formula & system & theory & remark & C_Q(¹⁷O) [MHz] \\
\hline
a-InGaZnO$_4$ at a low density of 4.75 g/cm³ & O atom (bonded to 2 In and 1 Ga; to 3 In and 1 Ga without the defect; 3.30 Å from the defect) at an O vacancy holding two H (charge +2; as one H on metal and a hydroxyl; the missing O was bonded to 2 In, 1 Ga and 1 Zn; nearest metals Zn at 2.0 Å, Ga at 2.1 Å, In at 2.6 Å, In at 2.7 Å and Ga at 3.3 Å) & LAK on r2SCAN geometries & such values missed their lab check; a learned potential made the glass & 2.15 \\